According to transition-state theory on optB88-vdW//r2SCAN+rVV10, (cyclopentadienyl)trimethoxohafnium adsorbed on amorphous Si3N4 with 4.3 NH2 and 4.3 NH per nm² (1.16 nm² cell) (remark: not checked against measurements; one patch of a glass that a learned potential made; the slab has a lower form) has an Arrhenius activation energy of molecular desorption at 250 °C of 1.18 eV, a log10 of the molecular desorption rate constant in s⁻¹ at 150 °C of 8.5, a log10 of the molecular desorption rate constant in s⁻¹ at 250 °C of 11.2 and a log10 of the molecular desorption rate constant in s⁻¹ at 350 °C of 13.0.

At the GGA-PBEsol level, atomic hydrogen adsorbed on the (0001) surface of hexagonal Ru (P6₃/mmc) (unreconstructed, with the B step (close-packed, with a triangular microfacet), on the vicinal (01-19) surface with terraces 10.5 Å wide on average, between A and B steps in turn, one H per 8.1 Å of step, with H at the step, bonded to 2 Ru of the step's edge and 1 Ru of the step's foot) (remark: not checked against measurements; on a coarse k-mesh; may be a saddle) shows an energy relative to the most stable step site of 0.22 eV.

According to r2SCAN ΔSCF on r2SCAN+rVV10 geometries, a C atom (in a molecule with no bond to the surface; bonded to H and 2 C; one of 5 alike) of intact adsorbed benzaldehyde on α-cristobalite SiO2(101) with 4.9 single silanols per nm² (coverage 0.61 per nm²) (remark: its lab check passed, but had no case like this) has a C 1s BE (vs. E_vac of the adsorbate-free surface, one-point calibration to experiment) of 290.56 eV.

At the RPBE//rev-vdW-DF2 level, the reaction H2O* + I* → HI* + OH* on Al/Ni-terminated NiAl(110) shows an activation barrier with respect to the separately adsorbed reactants of 1.22 eV.

According to r2SCAN with semicore states, an O atom (bonded to 2 In, 1 Ga and 1 Zn at 1.99 to 2.29 Å) in amorphous InGaZnO_x (In/Ga/Zn molar ratio 2/1/1) (quenched structure 2, no defects) (remark: such values missed their lab check; a learned potential made the glass) has a ¹⁷O quadrupole coupling C_Q (eQV_zz/h) of 2.58 MHz.

At the r²SCAN level, an extra V atom in amorphous WN (relaxed from the largest voids, mean over sites) (remark: this method missed its lab check; a learned potential made the glass; single hops understate the barrier to diffusion) shows a migration barrier of the lowest-energy single hop, relative to its starting site of 1.40 eV and an insertion energy at the transition state of the easiest hop, with respect to bulk V of 0.28 eV.

According to PBE0-D3(BJ)/SMD//B3LYP-D4 with no outer waters, the reaction of [SbF(OH)₃]⁻ with HF in water to give [SbF₂(OH)₂]⁻ and H₂O (remark: not checked against measurements, and ωB97M-V/SMD's mean absolute error on binding constants is 8.1 log units) has a log K at 25 °C of 9.7.

According to r2SCAN+rVV10, polar orthorhombic (Pca21) ZrO2 with Sc on 12.5% of the cation sites and compensating vacancies on 3.12% of the O sites (stress-free, one quasi-random Zr28Sc4O62 cell, uniform polarization reversal with oxygen crossing the cation planes, through Pbcm) (remark: the polar phase is strongly distorted) has an average anion displacement during polarization switching, measured against the cations of 0.818 Å and an effective charge per anion over the polarization reversal path of -2.00 e.

At the HSE06 on r2SCAN geometries level, an O atom (bonded to 1 In, 2 Ga and 2 Zn; 3.66 Å from the defect) at interstitial H (charge -1; as H on metal; nearest metals Zn at 1.7 Å, In at 1.8 Å, Ga at 2.9 Å, Zn at 3.0 Å and In at 3.2 Å) in amorphous InGaZnO4 (remark: such values missed their lab check; a learned potential made the glass; usually not the lowest form at this charge; includes a lasting rearrangement of the glass) shows a ¹⁷O quadrupole coupling C_Q (eQV_zz/h) of 2.12 MHz.

At the scalar-relativistic ωB97M-V level, a pair of neutral Ni and W atoms in vacuum (lowest-energy state found, with respect to the isolated atoms) (remark: not checked against measurements; lacks spin-orbit coupling, which matters here) shows an interaction potential at an internuclear distance of 1 Å of 135.6 eV, an interaction potential at an internuclear distance of 1.1 Å of 80.61 eV, an interaction potential at an internuclear distance of 1.2 Å of 47.83 eV, an interaction potential at an internuclear distance of 1.3 Å of 28.23 eV, an interaction potential at an internuclear distance of 1.4 Å of 16.42 eV and an interaction potential at an internuclear distance of 1.5 Å of 9.292 eV.

At the ωB97M-V//ωB97X-D3(BJ) level, the gas-phase dissociative ionization e⁻ + MoCl4(OMe) → MoCl3(OMe)⁺ + Cl + 2 e⁻ (remark: not checked against measurements) shows a 0 K thermochemical limit for the reaction of 10.44 eV.

At the optB88-vdW//rev-vdW-DF2 level, CH₂CO on Ir(211) (remark: the same calculation in rev-vdW-DF2 missed its lab check) shows a binding energy to the surface (negative if bound) of -2.17 eV and a formation energy relative to CH₄(g), H₂O(g) and H₂(g) of 1.61 eV.